DFT results

r2SCAN+rVV10 predicts that Co_3 supported on adsorbate-free hexagonal-phase La<sub>2</sub>O<sub>3</sub>(0001) (lowest heaped or upright form) has a minimum intra-cluster Co-Co bond length of 2.19 angstrom, a d<sub>min</sub>(O_surf) of 1.82 angstrom, a net atomic charge summed over the cluster, Bader method of 0.09 e, a μ<sub>spin</sub>(cluster), Hirshfeld of 5.1 μ_B and an E<sub>adh</sub> (vs. isolated cluster at its as-adsorbed geometry, positive if bound) of 3.37 eV. r2SCAN+rVV10 gives a 4-atom Co cluster on β-Si3N4(10-10) with 4.5 NH2 and 4.5 NH per nm² (lowest flat-lying form) (remark: may include a change of the surface itself; the flat form isn't level) a minimum intra-cluster Co-Co bond length of 2.22 angstrom, a d<sub>min</sub>(N_surf) of 2.04 angstrom, a net atomic charge summed over the cluster, Bader method of -0.01 e, a μ<sub>spin</sub>(cluster), Hirshfeld of 8.1 μ_B and an E<sub>adh</sub> (vs. isolated cluster at its as-adsorbed geometry, positive if bound) of 3.33 eV.